Calculated properties

crystal & space group & system & method & lattice constant a [Å] & lattice constant b [Å] & lattice constant c [Å] & mean distance from the doped site to its 4 nearest neighbours [Å] & change in volume per atom [%] \\
\hline
Zn4CdMg3O8 & C2 & point defect Ni_Zn (site 1 of 3), 1 out of 8 & r2SCAN meta-GGA & 7.756 & 7.919 & 6.660 & 1.985 & -0.326 \\